DFT results

crystal & method & remark & reaction energy (each species adsorbed separately) [eV] \\
\hline
formation of Al(CH3CH(CH2)CH3)Br* and CH3CH(CH2)CH3* from Al(CH3CH(CH2)CH3)2Br* on the Al-terminated (110) facet of γ-phase TiAl & RPBE//rev-vdW-DF2 & this method puts whole depositions too far uphill & -0.40 \\